Relaxed structures from a DFT study of Cu on Zn's site at the perfect screw dislocation in ZnSe (F-43m)

They can include metastable forms and reference structures, such as a clean host or a free molecule. Learned potentials proposed many of the starting structures, and made any amorphous part.

Carriers that the clean core traps (288 Se and 288 Zn atoms, charge +1), relaxed in r2SCAN:
576
Lattice="21.2817 -19.6264 2.0022 20.5827 19.6264 -2.0039 0 0 16.0278" pbc="T T T"
Zn 30.058 10.233 -0.955
Se 13.79 9.337 -0.817
Zn 13.803 6.882 -0.696
Se 27.724 9.467 -0.743
Zn 16.105 10.156 -0.656
Se 16.103 12.607 -0.663
Se 20.757 9.394 -0.567
Zn 23.065 10.238 -0.592
Zn 25.375 13.525 -0.626
Se 18.459 6.092 -0.525
Se 25.414 6.186 -0.542
Zn 20.762 6.942 -0.49
Se 23.063 12.692 -0.547
Zn 18.408 13.446 -0.547
Zn 25.42 3.744 -0.362
Se 18.39 15.898 -0.412
Zn 20.686 16.747 -0.369
Se 23.138 2.877 -0.275
Zn 18.483 3.64 -0.338
Se 20.604 19.196 -0.101
Se 20.955 -0.43 0.061
Se 27.824 -0.378 0.146
Zn 16.345 0.345 0.058
Zn 23.232 0.437 0.057
Se 14.083 -0.511 0.157
Zn 21.036 -2.879 0.33
Se 5.659 2.921 0.311
Se 25.707 -3.643 0.427
Zn 35.912 3.582 0.438
Zn 14.104 -2.932 0.542
Zn 28.036 -2.855 0.536
Zn 7.927 3.798 0.588
Se 33.611 2.723 0.65
Se 7.962 6.225 0.717
Se 30.399 -6.939 0.803
Zn 11.803 -6.173 0.911
Se 11.8 -3.734 0.936
Zn 31.243 6.937 0.908
Se 32.732 -3.735 1.028
Se 10.294 9.391 0.953
Se 31.228 9.391 1.013
Zn 32.734 -6.173 1.054
Zn 10.308 6.936 1.058
Se 9.468 -6.939 1.162
Zn 12.623 10.169 1.159
Se 12.677 2.724 1.315
Se 14.968 6.048 1.34
Se 28.897 6.224 1.25
Zn 26.553 10.276 1.281
Zn 14.933 13.418 1.331
Zn 7.102 -2.855 1.429
Zn 35.038 -2.933 1.423
Zn 28.864 3.798 1.379
Se 17.274 9.346 1.362
Se 24.24 9.441 1.405
Zn 19.582 10.19 1.432
Se 26.555 12.728 1.353
Se 4.773 -3.643 1.537
Zn 14.978 3.582 1.526
Se 21.939 6.141 1.524
Zn 17.277 6.89 1.458
Zn 24.24 6.991 1.462
Se 19.579 12.644 1.455
Zn 21.885 13.487 1.468
Se 21.863 15.941 1.614
Se 19.672 2.833 1.697
Se 26.594 2.92 1.655
Zn 21.962 3.693 1.707
Se 35.017 -0.513 1.807
Se 6.888 -0.378 1.819
Zn 37.277 0.345 1.904
Zn 2.297 0.437 1.908
Zn 19.791 0.392 2.038
Se 17.516 -0.471 2.084
Se 24.396 -0.394 2.092
Zn 12.784 0.287 2.064
Zn 26.653 0.499 2.1
Se 20.02 -16.793 2.27
Zn 22.309 -15.933 2.26
Zn 8.991 0.633 2.252
Zn 4.484 3.745 2.328
Se 22.286 -13.484 2.444
Se 22.214 -3.684 2.353
Zn 17.567 -2.918 2.367
Zn 24.518 -2.846 2.398
Se 37.122 2.78 2.388
Zn 17.627 -12.735 2.51
Zn 24.587 -12.634 2.506
Zn 19.932 -9.435 2.536
Se 19.93 -6.981 2.513
Zn 22.235 -6.138 2.499
Se 15.275 -3.761 2.537
Se 15.319 -13.578 2.629
Se 17.625 -10.279 2.607
Se 24.589 -10.184 2.563
Se 26.904 -6.898 2.614
Zn 15.283 -6.207 2.639
Se 29.239 -3.632 2.597
Se 9.139 3.006 2.617
Zn 26.9 -9.35 2.687
Se 31.712 -0.455 2.747
Zn 32.456 3.626 2.749
Zn 12.975 -9.456 2.811
Zn 29.233 -6.095 2.768
Se 12.969 -7.008 2.885
Se 32.411 6.085 2.865
Zn 10.648 -2.857 2.968
Zn 31.582 -2.854 3.004
Se 33.899 -7.009 3.087
Se 11.477 6.085 3.108
Zn 30.058 10.233 3.052
Zn 8.301 -6.096 3.204
Se 10.779 -0.456 3.221
Zn 11.519 3.626 3.223
Se 13.79 9.337 3.189
Zn 13.803 6.882 3.311
Zn 27.717 7.024 3.274
Se 27.723 9.467 3.264
Se 16.103 12.607 3.344
Se 36.207 -3.764 3.435
Se 8.305 -3.632 3.374
Se 30.075 3.005 3.358
Se 20.757 9.394 3.44
Zn 16.105 10.156 3.351
Zn 23.065 10.238 3.415
Zn 25.375 13.525 3.38
Se 18.459 6.092 3.482
Se 25.414 6.186 3.465
Zn 20.762 6.942 3.517
Se 23.063 12.692 3.46
Zn 18.408 13.446 3.46
Zn 38.499 -2.918 3.603
Zn 3.584 -2.846 3.573
Se 16.19 2.78 3.583
Zn 25.419 3.745 3.645
Se 18.39 15.897 3.594
Zn 20.686 16.747 3.638
Zn 29.927 0.633 3.723
Se 23.137 2.877 3.732
Zn 18.483 3.64 3.669
Se 38.448 -0.473 3.885
Se 3.461 -0.395 3.879
Zn 33.72 0.286 3.905
Zn 40.722 0.392 3.931
Zn 5.716 0.499 3.873
Se 20.604 19.195 3.906
Se 20.955 -0.43 4.068
Zn 16.345 0.345 4.065
Zn 23.231 0.437 4.063
Se 23.484 -16.749 4.243
Se 14.083 -0.511 4.164
Se 27.824 -0.379 4.153
Zn 18.832 -15.986 4.305
Zn 21.036 -2.879 4.336
Se 5.659 2.921 4.318
Se 18.74 -3.727 4.38
Se 25.707 -3.643 4.434
Zn 35.912 3.582 4.445
Se 18.808 -13.533 4.493
Se 25.761 -13.439 4.51
Zn 21.111 -12.684 4.458
Se 21.107 -10.231 4.535
Se 23.413 -6.933 4.515
Zn 18.758 -6.179 4.515
Zn 14.104 -2.932 4.549
Zn 28.036 -2.855 4.543
Zn 16.456 -9.469 4.625
Zn 23.414 -9.387 4.559
Se 16.453 -7.018 4.632
Zn 25.724 -6.101 4.594
Zn 7.927 3.798 4.595
Zn 14.155 -12.743 4.665
Zn 28.064 -12.602 4.702
Se 28.071 -10.159 4.711
Se 33.611 2.723 4.657
Se 7.962 6.225 4.724
Se 14.141 -10.288 4.787
Se 30.399 -6.939 4.81
Zn 30.405 -9.394 4.923
Zn 11.803 -6.173 4.918
Se 11.8 -3.734 4.943
Zn 31.244 6.936 4.915
Se 32.731 -3.734 5.035
Se 10.294 9.391 4.96
Se 31.228 9.391 5.019
Zn 32.734 -6.172 5.061
Zn 10.308 6.936 5.065
Se 9.468 -6.939 5.169
Zn 12.623 10.169 5.166
Se 12.677 2.724 5.322
Se 14.968 6.048 5.347
Se 28.897 6.225 5.257
Zn 26.552 10.276 5.288
Zn 14.933 13.419 5.337
Zn 7.102 -2.855 5.436
Zn 35.037 -2.934 5.43
Zn 28.864 3.798 5.385
Se 17.274 9.346 5.369
Se 24.24 9.441 5.412
Zn 19.582 10.19 5.439
Se 26.555 12.728 5.36
Se 4.773 -3.643 5.544
Zn 14.978 3.582 5.533
Se 21.938 6.141 5.531
Zn 17.277 6.89 5.465
Zn 24.24 6.991 5.469
Se 19.579 12.644 5.462
Zn 21.885 13.487 5.475
Se 21.863 15.941 5.621
Se 19.672 2.833 5.704
Se 26.594 2.92 5.661
Zn 21.962 3.693 5.714
Se 35.017 -0.513 5.813
Se 6.889 -0.378 5.826
Zn 37.278 0.345 5.911
Zn 2.296 0.437 5.915
Zn 19.791 0.392 6.045
Se 17.516 -0.471 6.091
Se 24.395 -0.394 6.099
Zn 12.784 0.287 6.071
Zn 26.651 0.499 6.106
Se 20.02 -16.794 6.277
Zn 22.309 -15.933 6.267
Zn 8.991 0.633 6.26
Zn 4.483 3.745 6.335
Se 22.214 -3.684 6.36
Zn 17.567 -2.918 6.374
Zn 24.517 -2.846 6.404
Se 37.122 2.779 6.396
Se 22.286 -13.484 6.451
Zn 17.627 -12.735 6.517
Zn 24.587 -12.634 6.513
Zn 19.932 -9.435 6.543
Se 19.93 -6.981 6.52
Zn 22.235 -6.139 6.506
Se 15.275 -3.761 6.544
Se 15.319 -13.578 6.636
Se 17.625 -10.279 6.614
Se 24.589 -10.184 6.57
Se 26.904 -6.898 6.621
Zn 15.283 -6.207 6.646
Se 29.239 -3.632 6.604
Se 9.139 3.006 6.624
Zn 26.9 -9.35 6.694
Zn 12.975 -9.456 6.818
Zn 29.233 -6.096 6.775
Se 31.713 -0.455 6.756
Zn 32.456 3.625 6.756
Se 12.969 -7.008 6.892
Se 32.411 6.084 6.872
Zn 10.648 -2.857 6.975
Zn 31.581 -2.854 7.012
Se 33.899 -7.009 7.094
Se 11.477 6.085 7.115
Zn 30.058 10.233 7.059
Zn 8.301 -6.096 7.211
Se 10.779 -0.456 7.228
Zn 11.519 3.626 7.23
Se 13.79 9.338 7.196
Zn 13.803 6.883 7.318
Zn 27.717 7.024 7.281
Se 27.723 9.467 7.271
Se 36.207 -3.763 7.441
Se 8.305 -3.632 7.381
Se 30.074 3.006 7.364
Se 20.757 9.394 7.447
Zn 16.105 10.156 7.358
Zn 23.065 10.238 7.422
Se 16.102 12.607 7.351
Zn 25.375 13.525 7.388
Se 18.459 6.092 7.489
Se 25.414 6.186 7.472
Zn 20.762 6.942 7.524
Se 23.063 12.692 7.467
Zn 18.407 13.447 7.467
Zn 38.499 -2.918 7.61
Zn 3.584 -2.846 7.58
Se 16.19 2.78 7.59
Se 18.39 15.898 7.601
Zn 20.685 16.747 7.645
Zn 29.924 0.633 7.726
Se 23.137 2.877 7.739
Zn 18.483 3.64 7.676
Zn 25.419 3.745 7.652
Se 38.446 -0.473 7.894
Se 3.461 -0.395 7.886
Zn 33.725 0.284 7.91
Zn 40.719 0.391 7.938
Zn 5.717 0.499 7.88
Se 20.604 19.196 7.912
Se 20.955 -0.43 8.075
Zn 16.345 0.345 8.072
Zn 23.231 0.437 8.07
Se 23.484 -16.749 8.25
Se 14.083 -0.511 8.171
Se 27.822 -0.379 8.159
Zn 18.832 -15.986 8.312
Zn 21.036 -2.879 8.343
Se 5.659 2.921 8.325
Se 18.74 -3.727 8.387
Se 25.706 -3.643 8.441
Se 18.808 -13.533 8.5
Se 25.76 -13.439 8.517
Zn 21.111 -12.684 8.465
Se 21.107 -10.231 8.542
Se 23.412 -6.933 8.522
Zn 18.758 -6.179 8.522
Zn 28.035 -2.855 8.549
Zn 35.912 3.583 8.452
Zn 16.456 -9.469 8.632
Zn 23.414 -9.388 8.566
Se 16.453 -7.018 8.639
Zn 25.724 -6.102 8.601
Zn 14.104 -2.933 8.556
Zn 7.927 3.798 8.602
Zn 14.155 -12.743 8.672
Zn 28.063 -12.603 8.709
Se 28.071 -10.159 8.718
Se 33.611 2.722 8.664
Se 7.962 6.225 8.73
Se 14.141 -10.288 8.794
Se 30.399 -6.94 8.816
Zn 30.405 -9.394 8.93
Zn 11.803 -6.173 8.925
Zn 31.243 6.937 8.921
Se 11.8 -3.734 8.95
Se 32.732 -3.735 9.042
Se 10.294 9.391 8.967
Se 31.228 9.391 9.026
Zn 32.734 -6.173 9.068
Zn 10.308 6.936 9.072
Se 9.468 -6.939 9.176
Zn 12.624 10.169 9.173
Se 12.677 2.724 9.329
Se 28.897 6.225 9.263
Zn 26.553 10.276 9.295
Zn 14.933 13.419 9.345
Zn 7.102 -2.855 9.443
Zn 35.038 -2.932 9.436
Zn 28.863 3.798 9.392
Se 14.968 6.048 9.354
Se 17.274 9.346 9.376
Se 24.24 9.441 9.419
Zn 19.582 10.19 9.446
Se 26.555 12.728 9.367
Zn 14.978 3.582 9.54
Se 21.939 6.141 9.538
Zn 17.277 6.89 9.472
Zn 24.24 6.991 9.476
Se 19.579 12.644 9.469
Zn 21.885 13.487 9.482
Se 4.773 -3.643 9.551
Se 21.863 15.941 9.628
Se 19.672 2.833 9.711
Se 26.594 2.92 9.668
Zn 21.962 3.693 9.721
Se 35.011 -0.514 9.824
Se 6.889 -0.378 9.833
Zn 37.271 0.344 9.919
Zn 2.296 0.437 9.922
Se 17.516 -0.471 10.098
Se 24.395 -0.394 10.106
Zn 12.784 0.287 10.078
Zn 19.791 0.392 10.052
Zn 26.652 0.499 10.114
Se 20.019 -16.794 10.284
Zn 22.309 -15.933 10.274
Zn 8.991 0.633 10.266
Zn 4.483 3.745 10.341
Se 22.214 -3.684 10.367
Zn 17.567 -2.918 10.381
Zn 24.517 -2.846 10.411
Se 37.122 2.779 10.403
Se 22.286 -13.484 10.458
Zn 17.627 -12.735 10.524
Zn 24.587 -12.634 10.52
Zn 19.932 -9.435 10.55
Se 19.93 -6.98 10.527
Zn 22.235 -6.139 10.513
Se 15.319 -13.577 10.643
Se 17.625 -10.279 10.621
Se 24.589 -10.184 10.577
Se 26.904 -6.898 10.628
Se 15.275 -3.761 10.551
Se 29.238 -3.633 10.611
Se 9.139 3.006 10.63
Zn 26.9 -9.35 10.701
Zn 15.283 -6.207 10.653
Zn 12.975 -9.456 10.825
Zn 29.233 -6.095 10.781
Se 31.71 -0.459 10.764
Zn 32.457 3.626 10.761
Se 12.969 -7.008 10.899
Se 32.411 6.085 10.878
Zn 10.648 -2.857 10.982
Zn 31.582 -2.859 11.019
Se 33.899 -7.009 11.101
Se 11.477 6.085 11.122
Zn 30.058 10.233 11.066
Zn 8.301 -6.096 11.218
Se 10.779 -0.456 11.235
Zn 11.52 3.626 11.237
Se 13.79 9.337 11.203
Zn 13.803 6.882 11.325
Zn 27.717 7.024 11.288
Se 27.724 9.467 11.278
Se 36.208 -3.764 11.448
Se 8.305 -3.632 11.388
Se 30.075 3.007 11.371
Zn 16.105 10.156 11.365
Zn 23.065 10.238 11.429
Se 16.103 12.607 11.358
Zn 25.375 13.525 11.394
Se 18.459 6.092 11.496
Se 25.414 6.186 11.479
Zn 20.762 6.942 11.531
Se 20.757 9.394 11.454
Se 23.063 12.692 11.473
Zn 18.408 13.447 11.474
Zn 38.499 -2.918 11.617
Zn 3.584 -2.846 11.587
Se 16.19 2.78 11.597
Se 18.39 15.898 11.609
Zn 29.924 0.635 11.733
Se 23.137 2.877 11.746
Zn 18.483 3.64 11.683
Zn 25.419 3.744 11.659
Zn 20.686 16.747 11.652
Se 38.447 -0.472 11.898
Se 3.461 -0.395 11.893
Zn 33.71 0.287 11.929
Zn 40.721 0.392 11.944
Zn 5.717 0.5 11.886
Se 20.604 19.196 11.919
Se 20.955 -0.43 12.082
Zn 16.345 0.345 12.079
Zn 23.232 0.437 12.077
Se 14.083 -0.511 12.178
Se 27.823 -0.379 12.166
Se 23.484 -16.749 12.257
Zn 18.831 -15.986 12.319
Se 5.659 2.921 12.332
Se 18.74 -3.727 12.394
Se 25.707 -3.643 12.448
Zn 21.036 -2.879 12.35
Se 18.808 -13.533 12.507
Se 25.761 -13.439 12.524
Zn 21.11 -12.684 12.472
Se 21.107 -10.231 12.549
Se 23.413 -6.933 12.529
Zn 18.758 -6.179 12.529
Zn 35.913 3.583 12.458
Zn 16.456 -9.469 12.639
Zn 23.414 -9.388 12.573
Se 16.453 -7.017 12.646
Zn 25.724 -6.102 12.608
Zn 14.104 -2.932 12.563
Zn 28.035 -2.856 12.557
Zn 7.927 3.798 12.609
Zn 14.155 -12.743 12.679
Zn 28.063 -12.602 12.716
Se 28.071 -10.159 12.725
Se 33.61 2.725 12.672
Se 7.962 6.225 12.737
Se 14.141 -10.288 12.801
Se 30.399 -6.939 12.823
Zn 30.405 -9.394 12.937
Zn 11.803 -6.173 12.932
Zn 31.244 6.936 12.929
Se 11.8 -3.734 12.957
Se 32.733 -3.736 13.05
Se 10.294 9.391 12.974
Se 31.228 9.391 13.033
Zn 32.734 -6.174 13.075
Zn 10.308 6.936 13.079
Se 9.468 -6.939 13.183
Zn 12.624 10.169 13.18
Se 12.677 2.724 13.336
Se 28.897 6.224 13.271
Zn 26.553 10.276 13.302
Zn 35.038 -2.934 13.442
Zn 28.864 3.798 13.4
Se 14.968 6.048 13.361
Se 17.274 9.346 13.383
Se 24.24 9.441 13.426
Se 26.555 12.728 13.374
Zn 14.933 13.418 13.351
Zn 7.102 -2.855 13.45
Zn 14.978 3.582 13.547
Se 21.939 6.141 13.545
Zn 17.277 6.89 13.479
Zn 24.24 6.992 13.483
Zn 19.582 10.19 13.453
Se 19.579 12.644 13.476
Zn 21.885 13.487 13.489
Se 4.773 -3.643 13.558
Se 21.863 15.941 13.635
Se 19.672 2.833 13.718
Se 26.595 2.92 13.675
Zn 21.962 3.693 13.728
Se 35.018 -0.514 13.827
Se 6.889 -0.378 13.84
Zn 37.279 0.345 13.924
Zn 2.297 0.437 13.929
Se 17.516 -0.471 14.105
Se 24.396 -0.394 14.113
Zn 12.784 0.287 14.085
Zn 19.791 0.392 14.059
Zn 26.652 0.499 14.121
Se 20.02 -16.793 14.291
Zn 22.309 -15.933 14.281
Zn 8.991 0.633 14.273
Zn 4.484 3.745 14.348
Se 22.214 -3.684 14.374
Zn 17.567 -2.918 14.388
Zn 24.518 -2.846 14.418
Se 37.122 2.78 14.409
Se 22.286 -13.484 14.465
Zn 17.628 -12.735 14.531
Zn 24.587 -12.634 14.527
Se 19.93 -6.98 14.534
Zn 22.235 -6.138 14.52
Se 15.319 -13.577 14.65
Se 17.625 -10.279 14.628
Se 24.589 -10.184 14.584
Zn 19.932 -9.435 14.557
Se 26.904 -6.898 14.635
Se 15.275 -3.761 14.558
Se 29.239 -3.632 14.618
Se 9.139 3.006 14.637
Zn 26.9 -9.35 14.708
Zn 15.283 -6.207 14.66
Zn 12.975 -9.456 14.832
Zn 29.233 -6.095 14.789
Se 31.714 -0.455 14.767
Zn 32.455 3.626 14.77
Se 12.969 -7.008 14.906
Se 32.411 6.085 14.886
Zn 10.648 -2.857 14.989
Zn 31.582 -2.854 15.025
Se 33.9 -7.009 15.108
Se 11.477 6.085 15.129
Zn 8.301 -6.096 15.224
Se 10.779 -0.456 15.242
Zn 11.52 3.626 15.244
Zn 27.717 7.024 15.295
Se 8.305 -3.632 15.395
Se 30.075 3.005 15.379
Se 36.207 -3.764 15.456
Zn 38.499 -2.918 15.624
Zn 3.584 -2.846 15.594
Se 16.19 2.78 15.604
Zn 29.928 0.631 15.743
Se 38.448 -0.472 15.906
Se 3.461 -0.395 15.9
Zn 33.72 0.285 15.926
Zn 5.717 0.5 15.893
Zn 40.722 0.392 15.952
Se 23.484 -16.749 16.264
Zn 18.832 -15.985 16.326
Se 18.74 -3.727 16.401
Se 18.808 -13.533 16.514
Se 25.761 -13.439 16.531
Zn 21.111 -12.684 16.479
Se 23.413 -6.933 16.536
Zn 18.758 -6.179 16.536
Se 21.107 -10.231 16.556
Zn 16.456 -9.469 16.646
Zn 23.414 -9.387 16.58
Zn 25.724 -6.101 16.615
Zn 14.155 -12.743 16.686
Zn 28.064 -12.602 16.723
Se 28.071 -10.159 16.732
Se 16.453 -7.017 16.653
Se 14.141 -10.288 16.808
Zn 30.405 -9.394 16.944
